Simulation summary

We ran HSE06 on r2SCAN+rVV10 geometries on (Li, Sc) co-doped layered hexagonal ZnO with 8.33% Li and 8.33% Sc on the cation sites, layers held flat (0 GPa, Zn40Li4Sc4O48 quasirandom supercell, single configuration) (remark: this method missed its lab check) and found that its calculated band gap (counting any defect levels) is 2.7 eV.

When O-doped wurtzite Al0.75Sc0.25N with O on 6.25% of anion sites and charge-compensating vacancies on 2.08% of cation sites (Al35Sc12N45O3 SQS (one configuration), (0001) film strained biaxially by -1%, homogeneous +P to -P or reverse switching through the layered hexagonal structure) is calculated with HSE06 on r2SCAN+rVV10 geometries, the calculated band gap (at the transition state) is 3.1 eV.

When antipolar orthorhombic (Pbca) ZrO2 with Al on 6.25% of the cation sites and H on 3.12% of the anion sites (stress-free, one quasi-random Zr30Al2O62H2 cell) is calculated with HSE06 on r2SCAN+rVV10 geometries (remark: not checked against measurements), the calculated band gap (counting any defect levels) is 5.3 eV.

We ran r²SCAN on NaCl-type AlN with 4.17% Ga and 4.17% Lu substitution on the cation sublattice (0 GPa, Al44Ga2Lu2N48 quasirandom supercell, single configuration) (remark: the same calculation in HSE06 missed its lab check) and found that its calculated band gap (counting any defect levels) is 4.5 eV.

When bilayer WSSe with the S–S interface (Se–W–S/S–W–Se) and AbA BcB stacking (with -2% biaxial strain applied, stacking notation starts at the bottom, capitals mark anions) is calculated with HSE06 on r2SCAN+rVV10 geometries (remark: not checked against measurements), the calculated band gap is 1.8 eV.

When wurtzite ZnO doped with 25% Cd on the cation sites ((0001) film, εxx = εyy = +1%, single SQS cell (Zn36Cd12O48), lowest unconstrained switching pathway found, 48 f.u. switched) is calculated with HSE06 on r2SCAN+rVV10 geometries, the calculated band gap (at the transition state) is 2.1 eV.

We ran GGA-PBEsol on polar orthorhombic (Pca21) ZrO2 with Ga on 12.5% of the cation sites and compensating vacancies on 3.12% of the O sites ((111) film at 0% biaxial strain, one quasi-random Zr28Ga4O62 cell) (remark: not checked against measurements; the polar phase is strongly distorted) and found that its calculated band gap (counting any defect levels) is 3.8 eV.

When a 5-layer stack of InSe in AbbA BccB CaaC BccB CaaC stacking (site letters run upward through the stack, cations lowercase and anions uppercase) is calculated with LDA (remark: not checked against measurements), the calculated band gap is 0.6 eV.